r²SCAN+rVV10 gives Y3Ag3ZrTe8 (R-3m) a mean Bader basin volume V_Bader of Ag of 20.6 Å3, a mean Bader basin volume V_Bader of Y of 16.4 Å3, a mean Bader basin volume V_Bader of Zr of 15.4 Å3 and a mean Bader basin volume V_Bader of Te of 40.6 Å3.